Calculated properties

The band of the symmetric C-H stretch of CH3 bonded to Si (one mode per cell) at the reacting site after the step SiHMe3 → SiMe3* + H* on clean Mo(110) (cell area 1.1 nm²) was studied in PBEsol (remark: such values missed their lab check in r2SCAN+rVV10; the product may have lower forms), where its harmonic frequency equals 2937 cm-1.

A surface Zr atom (bonded to 6 O, and to O of the adsorbate; 1.3 Å below the adsorbate-free surface's top heavy atom) beside intact adsorbed H2O on hydroxylated monoclinic ZrO₂(-111) surface (4.5 bridging OH/nm²) (0.75 nm⁻² coverage) was studied in HSE06 ΔSCF on r2SCAN+rVV10 geometries (remark: its lab check passed, but had no case like this; a bond of the surface opens; less sure for a transition metal in a compound), where its XPS chemical shift of Zr 3d5/2 from the substrate component equals 0.36 eV.

a Ge vacancy near the interface of SiO2 on Si0.75Ge0.25(001) strained to Si (4.7 Å into the Si0.75Ge0.25 from interface 2, at a site bonded to 1 Ge + 3 Si, Fermi level at the VBM of Si0.75Ge0.25, against Ge) was studied in HISS (remark: one site in one model; the defect moves or rebonds away from this site; not converged with the cell's size; not checked against measurements), where its formation energy of the -1 charge state equals 4.68 eV.

Within HSE06 ΔSCF, an O atom (bonded to 4 Ga at 1.90 to 2.19 Å; 4.8 Å from the defect's centre; 3.5 Å into the β-Ga2O3 from the interface) at an O vacancy (charge +2; 3.1 Å into the β-Ga2O3 from the interface) in a stack of a-Al₂O₃/β-Ga₂O₃(-201) (remark: atoms' shifts narrowly missed their lab check; one small model of the interface; the glass has partly ordered) is found to have an O 1s core-level binding-energy shift vs. the mean line in undefected β-Ga₂O₃ of 0.64 eV.

Within r2SCAN+rVV10, a Hf atom (in C9H24HfN3; bonded to 3 N, and to O of the surface) of the adsorbed product of the step O-H* + Hf(NEtMe)4 → O-Hf(NEtMe)3* + HNEtMe on hydroxylated α-Al₂O₃(0001) (5.1 terminal OH/nm², 5.1 bridging OH/nm²) (0.73 nm⁻² coverage) (remark: the product may have lower forms) is found to have a minimum bond distance r_min(Hf–N) of 2.02 angstrom, a distance from Hf to its farthest bonded N neighbor of 2.05 angstrom, a hafnium–oxygen bond distance to the surface of 1.95 angstrom and a perpendicular height above the outermost heavy atom of the adsorbate-free substrate of 1.9 angstrom.

Within rev-vdW-DF2, the reaction Hdmap* → dmap* + H* on Al-terminated NiAl(100) (Hdmap: 1-dimethylamino-2-propanol, dmap: 1-dimethylamino-2-propoxide) is found to have a stretched O-H bond length in the TS geometry (bond breaking) of 1.21 angstrom, a ν‡ (magnitude of the imaginary frequency, fixed slab) of 1228 cm-1, a total net Bader charge of the adsorbed species in the TS geometry of -0.83 e and a ΔZPE‡ (forward) of -0.17 eV.

An O atom (bonded to 2 Ga and 1 Zn; 2.62 Å from the defect) at an O vacancy holding one H (charge -1; as H on metal; the missing O was bonded to 3 Ga; nearest metals Ga at 1.2 Å, Ga at 1.8 Å, Ga at 2.8 Å, Ga at 2.9 Å and Zn at 3.5 Å) in amorphous GaZnO_x (Ga/Zn = 2/1) was studied in HSE06 on r2SCAN geometries (remark: such values missed their lab check; a learned potential made the glass; metals trap two of the electrons), where its ¹⁷O QCC (C_Q) equals 5.49 MHz.

Within RPBE//r2SCAN+rVV10, the removal of one surface atom as Ru(g) on ruthenium (10-10) surface, bare before adsorption, with 4.4 × 10¹⁴ I atoms/cm² adsorbed (0.92 nm² surface cell) (remark: not checked against measurements; an upper bound; r2SCAN+rVV10's magnetism here may be an artefact) is found to have a minimum removal energy over the sites sampled, any ligands coming from the surface of 7.11 eV.

the gas-phase ligand exchange Ti(CH3)2Cp2 + AlCl3 → Ti(CH3)2CpCl + AlCpCl2 was studied in PBE0-D3(BJ)//ωB97X-D3(BJ) (remark: not checked against measurements; a lower saddle may exist), where its TS enthalpy at 298 K relative to separated reactants (singlet pathway, step 1 of 2) equals 10.2 kJ/mol.

Within r2SCAN with HSE06 band edges, Fᵢ in ordered Mg₀.₁₂₅Zn₀.₈₇₅Se [F-43m] (atomically ordered alloy, growth limit most favourable to defect formation, fluorine chemical potential of -4.31 eV measured from the element) (remark: a lower state may be missing; not checked against measurements) is found to have a formation energy in the +1 charge state with the Fermi level at the valence band maximum of 2.03 eV, a formation energy in the -1 charge state with the Fermi level at the valence band maximum of 3.00 eV and a formation energy for E_F in the middle of the band gap of 1.76 eV.

polar orthorhombic Hf₀.₅Zr₀.₅O₂ (space group Pca2_1) with 6.25% of the cations replaced by Y and 3.12% of the anions replaced by Cl (fully relaxed, single Hf₁₅Zr₁₅Y₂O₆₂Cl₂ SQS) was studied in r2SCAN+rVV10, where its mean BEC of Y equals 4.01 e, its mean BEC of Hf equals 5.24 e, its mean BEC of Zr equals 5.30 e, its mean BEC of O equals -2.64 e and its mean BEC of Cl equals -1.15 e.

Within HSE06, the V_Si–Bi_Si complex in Si (charge +1, spin 1, about Cs symmetry, nucleus: Si with 4 Si at 2.35 to 2.36 Å, 3.82 Å from the atom with the most spin, mean of 4 alike) (remark: the ground state is unsure; the isotropic part lacks core polarization) is found to have a smallest-magnitude principal value of the ²⁹Si hyperfine tensor of -8.50 MHz, an intermediate-magnitude principal value of the ²⁹Si hyperfine tensor of -8.84 MHz and a ²⁹Si A-tensor eigenvalue of greatest magnitude of -14.8 MHz.

interstitial Ni in amorphous Y₂O₃ (charge state q = +3, lowest-energy site per supercell, averaged over supercells) was studied in r²SCAN (remark: a learned potential made the glass), where its net atomic charge of Ni from Bader analysis equals 1.25 e and its total spin moment of the cell equals 1 Bohr magnetons.

Within r2SCAN+rVV10, the ligand transfer F* + SnCl4 → Cl* + SnFCl3, which hands Cl to a top Zr atom (originally bonded to 6 F) on β-ZrF₄ (-111) surface (1.80 nm² surface cell) (remark: the saddle may be that of another motion) is found to have a Bader charge of the reacting Zr atom at the transition state of 2.82 e, a Bader charge of the reacting F atom at the transition state of -0.74 e, a Bader charge of the reacting Sn atom at the transition state of 2.24 e and a Bader charge of the reacting Cl atom at the transition state of -0.60 e.

Within binary-encounter-Bethe (BEB) theory on G0W0 levels//ωB97X-D3(BJ), gaseous Co(C2H4) (name: (ethylene)cobalt) (remark: not checked against measurements; a ground state's spin is unsure; spin-contaminated) is found to have an electron-impact TICS at 50 eV of 10.1 Å², an electron-impact TICS at 70 eV of 10.7 Å², an electron-impact TICS at 100 eV of 10.6 Å², an electron-impact TICS at 200 eV of 9.02 Å², an electron-impact TICS at 500 eV of 5.75 Å² and an electron-impact TICS at 1000 eV of 3.64 Å².

an extra O atom in amorphous Ni50Zr50 (in one cell, at the highest saddle of the easiest endless path, with nearby atoms Ni 1.99, Zr 2.08, Zr 2.21, Zr 2.46, Zr 2.50 Å away, without zero-point energy) was studied in PBEsol on rescaled r2SCAN geometries (remark: not checked against measurements; for H in metallic glasses such barriers are mostly above the measured ones; a learned potential made the glass), where its E_a,perm (per atom, vs. triplet O₂ gas) equals -3.42 eV.

Within HSE06 on r2SCAN geometries, an O atom (bonded to 1 In and 2 Ga; to 2 In and 1 Ga without the defect; 2.58 Å from the defect) at an O vacancy holding two H (charge 0; as two H on metals; the missing O was bonded to 3 Ga; nearest metals Ga at 2.1 Å, Ga at 2.3 Å, Ga at 2.9 Å, Zn at 3.0 Å and Ga at 3.2 Å) in amorphous In-Ga-Zn oxide (In:Ga:Zn = 1:4:1) (remark: such values missed their lab check; a learned potential made the glass; includes a lasting rearrangement of the glass) is found to have a ¹⁷O QCC (C_Q) of 3.58 MHz.

Within ωB97X-D3(BJ), the transition state of the gas-phase protolysis SiH2I2 + PH3 → PH2SiH2I + HI (singlet path) is found to have a Si-I distance (breaking bond) of 3.36 angstrom, a Mayer bond order for the Si-I bond being cleaved of 0.20, a H-P distance (breaking bond) of 1.56 angstrom, a Mayer bond order for the H-P bond being cleaved of 0.60, an incipient Si–P bond distance of 2.25 angstrom and a Mayer bond order between the bond-forming Si and P atoms of 0.92.

the reaction Ru(dmbd)(CO)3* → Ru(dmbd)(CO)2* + CO* on Al-terminated RuAl(100) precovered with 22.3 Ru per nm² (1.61 nm² cell, dmbd: 2,3-dimethylbutadiene) was studied in harmonic transition-state theory on optB88-vdW//rev-vdW-DF2 (remark: the same calculation in rev-vdW-DF2 missed its lab check on clean surfaces' barriers; the search may have missed a lower arrangement of the layer; may be too fast, as any rise to the separated fragments isn't counted), where its log10 of the reaction probability per gas-surface collision at 300 °C equals 0.0.

a Si dangling bond (backed by two O and one Si) near the interface of SiO2 on Si(111) (1.4 Å into the amorphous SiO2 from interface 1, total charge 0, reaction: Si• + HCl → Si-Cl + H) was studied in HISS (remark: one path at one site in one model; the released atom ends up bonded, not free; an end point may not be fully relaxed; more than one step, with one saddle converged; not checked against measurements), where its reverse activation energy equals 1.68 eV.

The reaction AlCl3 → AlCl2* + Cl* (dissociative adsorption) on bare W(110) (1.13 nm² cell) was studied in r2SCAN+rVV10, where its ZPE(TS) − ZPE(adsorbed state) equals 0.00 eV, its ZPE(TS) − ZPE(separated reactants) equals 0.00 eV, its zero-point energy correction to the adsorption energy before reaction equals 0.01 eV and its zero-point energy correction to the reaction energy from the separated reactants to the product equals 0.01 eV.

An O atom (bonded to 1 Ga and 2 Zn; 2.86 Å from the defect) at an O vacancy (charge +2; the missing O was bonded to 1 Ga and 3 Zn; nearest metals Zn at 2.3 Å, Zn at 2.5 Å, Zn at 2.6 Å, Ga at 2.8 Å and Zn at 3.2 Å) in a-InGaZnO (In:Ga:Zn = 1:3:6) was studied in r²SCAN (remark: such values missed their lab check; a learned potential made the glass; includes a lasting rearrangement of the glass), where its ¹⁷O QCC (C_Q) equals 4.62 MHz and its η_Q equals 0.24.

an unsupported 6-cation-layer Hf₀.₅Zr₀.₅O₂ (101) slab cleaved from the tetragonal P42/nmc phase (indexed on a 3.6 × 3.6 × 5.2 Å cell, Hf and Zr in alternate planes, with 2 H2O taken up on each face, doped with 2 Y for Hf and 1 O vacancy per 45 Å² cell, dopants in the outermost cation layer at the face with the higher vacuum level before doping) was studied in r2SCAN+rVV10 (remark: not checked against measurements), where its site-averaged yttrium effective coordination number equals 6.8, its mean distance from Y to its bonded neighbours equals 2.303 angstrom, its average Bader charge of Y equals 2.26 e, its smallest yttrium–yttrium spacing equals 3.56 angstrom, its shortest Y–vacancy distance d(Y–V_O) equals 2.03 angstrom and its mean change in the vectors of bonds distant from the dopant sites equals 0.01 angstrom.

Hhfac adsorbed on Rh(100) (Hhfac: hexafluoroacetylacetone (enol)) was studied in rev-vdW-DF2 (remark: this method missed its lab check on binding energies), where its adsorption free energy in the harmonic approximation at 200 °C and 10 Pa equals -0.94 eV, its adsorption free energy in the harmonic approximation at 300 °C and 10 Pa equals -0.62 eV and its adsorption free energy in the harmonic approximation at 400 °C and 10 Pa equals -0.32 eV.